compound & case & theory & remark & change in apparent activation energy relative to the clean surface, both measured from the gas phase [eV] \\
\hline
reaction Ru(CH2CHCHCH2)(PhEt)* → Ru(CH2CHCHCH2)* + PhEt* on Ru(0001) precovered with 10.1 H per nm² & 1.59 nm² cell, PhEt: ethylbenzene & RPBE//rev-vdW-DF2 & the barrier may be far too high, as the path may not begin at the reactant's lowest pose; the search may have missed a lower arrangement of the layer; the clean surface was searched harder than the layer & 0.92 \\